r²SCAN+rVV10 predicts that AuHoBaTe₃ in No. 63 has a volume of 31.3 Å³ per atom.
r²SCAN gives Al₆AuTb₂Si₄ in No. 166 a formation energy of -0.45 eV per atom.
r²SCAN gives NaTl3Os2O9 in Cmcm a largest spin moment within a sphere of 0.34 μB and a best other order less best altermagnet of -93 meV per magnetic atom.
r²SCAN + SOC predicts that C14H14ClN3O2 in P21 has a valence spin splitting of 0.00 meV and a conduction spin splitting of 0.00 meV.
r²SCAN+rVV10 predicts that BaYBSe4 in P21/m has an electrons per atom (filled shells, Ba 5p) of 6.0, a band centre from the valence band top (filled shells, Ba 5p) of -13.10 eV, an electrons per atom (filled shells, Y 4d) of 1.7, an electrons per atom (filled shells, B 2p) of 2.3, an electrons per atom (filled shells, Se 4p) of 4.7 and a band centre from the valence band top (filled shells, Se 4p) of -2.54 eV.
r²SCAN+U predicts that CrBaF₄ in No. 12 has a bulk over shear modulus of 2.14, a longitudinal sound speed of 3.90 km/s, a transverse sound speed of 2.09 km/s, a mean sound speed of 2.34 km/s, a Debye temperature of 268 K and a minimum lattice thermal conductivity of 0.67 W/(m K).
r²SCAN+rVV10 predicts that Mn₅FrTe₈ in No. 12 has a formation energy of -0.57 eV per atom.
r²SCAN gives Rh₄ZrLa₂Ge₃ in No. 115 a states at the Fermi level of 0.44 per eV per atom.
r²SCAN gives SrMg3Al in P21/m a plasma frequency of 3.53 eV, a rms Fermi velocity of 5.19 ×10⁵ m/s, a resistivity times mean free path of 22.4 ×10⁻¹⁶ Ω m², a lowest plasma frequency of 2.94 eV, a highest plasma frequency of 4.26 eV and a resistivity times mean free path along best axis of 17.1 ×10⁻¹⁶ Ω m².
r²SCAN+rVV10 gives AuIrBa₄Br₂ in No. 10 an interband ε2 (0.5 eV) of 2.9, an interband ε2 (0.75 eV) of 4.0, an interband ε2 (1 eV) of 4.7, an interband ε2 (1.25 eV) of 3.6, an interband ε2 (1.5 eV) of 2.9 and an interband ε2 (2 eV) of 4.0.
r²SCAN gives SnAu₄Cu in No. 47 a reflectance (450 nm) of 65 %, a reflectance (550 nm) of 71 %, a reflectance (633 nm) of 75 % and a reflectance (650 nm) of 76 %.
r²SCAN gives PbBaK₂F₆ in No. 14 an energy above hull of 67 meV/atom, a cohesive energy of 4.31 eV/atom, a density of 4.35 g/cm³ and a formation energy with spin-orbit coupling of -3.094 eV/atom.
r²SCAN gives Ga₂Ni₄ZrY in No. 187 a mean Bader basin volume (Y) of 14.9 Å³, a mean Bader basin volume (Zr) of 13.6 Å³, a mean Bader basin volume (Ni) of 15.5 Å³ and a mean Bader basin volume (Ga) of 15.7 Å³.
r²SCAN predicts that afwillite (Ca₃Si₂O₆(OH)₂·2H₂O) has a hole mass (along b) of 2.1 m_e, a hole mass (at 13° from the normal to the ab plane) of 6.2 m_e and a hole mass (at 13° from a) of 42 m_e.
r²SCAN+U predicts that RuFeO₄ in No. 109 has a bulk over shear modulus of 2.38, a longitudinal sound speed of 7.55 km/s, a transverse sound speed of 3.92 km/s, a mean sound speed of 4.38 km/s, a Debye temperature of 596 K and a minimum lattice thermal conductivity of 1.8 W/(m K).
r²SCAN predicts that NpMnSr₂S₆ in No. 14 has a formation energy of -1.74 eV per atom.
r²SCAN predicts that CdHo₂Ge₂ in No. 127 has a volume of 21.8 Å³ per atom.
r²SCAN predicts that InNi₂Ba in No. 194 has a permittivity at 633 nm (ε1) of -0.39 and a permittivity at 633 nm (ε2) of 12.
r²SCAN+rVV10 predicts that Os₃Sc₁₃Br₁₆ in No. 58 has a calculated band gap with spin-orbit coupling of 0.00 eV.
r²SCAN gives Ni₉Ti₂Zr in No. 160 a resistivity times mean free path along worst axis of 51.6 ×10⁻¹⁶ Ω m².
r²SCAN predicts that NiFeSi in No. 62 has a largest spin moment within a sphere of 2.32 μB, a mean spin splitting in the top 1 eV of filled states of 0.054 eV, a mean spin splitting in the bottom 1 eV of empty states of 0.079 eV and a largest spin polarisation of a current of 12 %.
r²SCAN+U shifted to the HSE06 gap predicts that PdFeTeO₆ in No. 5 has a calculated onset above band gap of 0.07 eV, an onset of direct absorption at 10 per μm of 1.65 eV, a direct absorption at 589 nm of 6.3 per μm and an efficiency of an ideal solar cell 0.5 μm thick by direct absorption of 27.4 %.
HSE06 predicts that UY₂Cs₂S₆ in No. 12 has a calculated band gap of 2.84 eV.
r²SCAN+U+rVV10 gives NiI3 in R-3 a formation energy of -0.09 eV per atom.
r²SCAN+rVV10 gives Rb2CaCeS4 in P2/m an energy above hull of 4 meV/atom, a cohesive energy of 4.55 eV/atom and a density of 3.56 g/cm³.
r²SCAN+rVV10 gives C12H20Ge2O2 in P21/c a mean Bader basin volume (Ge) of 12.2 Å³, a mean Bader basin volume (H) of 7.1 Å³, a mean Bader basin volume (C) of 12.1 Å³ and a mean Bader basin volume (O) of 17.5 Å³.
r²SCAN gives OsSm₃O₇ in No. 63 a hole mass (along b) of 6.6 m_e, a hole mass (along a) of 14 m_e and a hole mass (along c) of 49 m_e.
r²SCAN predicts that Nb₁₁Hf in No. 65 has a unscreened plasma energy of free electrons of 6.14 eV, a least unscreened plasma energy over polarisations of 5.62 eV, a lowest plasmon of 10.37 eV, a plasmonic quality −ε1/ε2 at 633 nm of 0.32, a sunlight absorbed by an opaque piece of 30 % and a daylight through a 10 nm film of 26 %.
r²SCAN gives ZrFe5Ga7 in Imm2 a states at the Fermi level per eV per atom of its element (Zr 4d) of 0.84, a states at the Fermi level per eV per atom of its element (Fe 3d) of 0.65, a states at the Fermi level per eV per atom of its element (Ga 4s) of 0.034 and a states at the Fermi level per eV per atom of its element (Ga 4p) of 0.16.
r²SCAN gives CoCe₂BaS₅ in No. 140 a quadrupole coupling size (Co) of 37.3 MHz and a highest NQR line (Co) of 8.00 MHz.
r²SCAN+rVV10 gives CeSbOS₂ in No. 11 an electrons per atom (filled shells, Sb 5p) of 2.1, a band centre from the Fermi level (filled shells, Sb 5p) of -4.64 eV, an electrons per atom (filled shells, O 2p) of 4.7, a band centre from the Fermi level (filled shells, O 2p) of -4.29 eV, an electrons per atom (filled shells, S 3p) of 4.6 and a band centre from the Fermi level (filled shells, S 3p) of -3.79 eV.
r²SCAN gives BaTl2 in P63/mmc an absorption of a small sphere in water (400 to 700 nm) of 19 μm²/μm³ and an absorption of a small sphere in water (700 to 1350 nm) of 2.9 μm²/μm³.